1. fluorinated monoclinic HfO2(-111) at a coverage of 18.3 F nm⁻², one impact of a neutral 5 eV F atom, impinging along the normal, aimed 0.1 Å from the highest Hf, with the line 0.54 Å from an F atom 1.8 Å over the top and 0.10 Å from an Hf atom in the top level, surface at 0 K, at maximum projectile force: RPBE on r2SCAN geometries (remark: not checked against measurements; one trajectory, not a mean) E_pot relative to the resting slab plus the isolated projectile 2.46 eV
2. adsorbate-free Si0.5Ge0.5(100) with p(2×2) dimer buckling, one impact of a neutral 15 eV Ar atom, incident along the normal, aimed at a point 0.1 Å from the highest atom, which is Ge, on a line that passes 0.09 Å from Ge at the top and 1.84 Å from Ge 1.7 Å below the top, slab at 0 K, at the moment of the greatest force on the projectile: RPBE on r2SCAN geometries (remark: not checked against measurements; one trajectory, not a mean) E_pot relative to the resting slab plus the isolated projectile 9.81 eV
3. initially clean buckled-dimer Si(100)-p(2×2) with 10.2 Cl atoms added per nm², one impact of a neutral 25 eV Xe atom, impinging along the normal, aimed 0.1 Å from the highest Si, with the line 1.85 Å from an Cl atom 1.0 Å over the top and 0.10 Å from an Si atom in the top level, surface at 0 K, at maximum projectile force: PBEsol on r2SCAN geometries (remark: not checked against measurements; one trajectory, not a mean) E_pot relative to the resting slab plus the isolated projectile 8.95 eV
4. reconstructed β-Si3N4(0001) surface, free of adsorbates, one impact of a neutral 15 eV Ar atom, impinging along the normal 0.1 Å from the top atom (N), path 0.10 Å from N at the top and 1.47 Å from Si sunk 0.6 Å below the top, 0 K substrate, snapshot at maximum force on the projectile: PBEsol on r2SCAN geometries (remark: not checked against measurements; one trajectory, not a mean) E_pot relative to the resting slab plus the isolated projectile 5.48 eV